r2SCAN run on Zr2PtAl3 (space group P63/mmc), (10-11) surface finished: surface energy = 1.94 J/m²
r2SCAN+rVV10, against HSE06's band edges run on CdZn2Se3 (space group Cc), K on Cd's site finished: defect's acceptor level, above the valence-band top = 0.58 eV, defect's deepest level, from the nearer band edge = 0.58 eV
PBEsol run on Mg2IrCu3 (space group R-3m), (11-23) surface finished: work function = 4.22 eV
r2SCAN run on Nb3NiSi3 (space group C2/m) finished: shear modulus = 106 GPa, Young's modulus = 272 GPa
HSE06 run on double perovskite Ca2LuNbO6 finished: computed least direct gap = 5.01 eV
r2SCAN run on Th2ZnGa3 (space group Fmmm), wavelength: 633, thickness: 10 finished: yellowness b* = -1, chroma C* = 3, share of sunlight that a flat surface absorbs = 45 %, transmittance of daylight through a film 10 nm thick = 22 %, width of the hyperbolic range of photon energy = 0.00 eV, contrast of the reflectance between polarisations at 633 nm = 7 points
r2SCAN+rVV10 run on YIn3S6 (space group I41/amd), NSP calculation finished: computed least direct gap = 1.33 eV
r2SCAN run on Sr3Al2O6 (space group C2/c), (20-1) surface finished: surface energy = 1.08 J/m²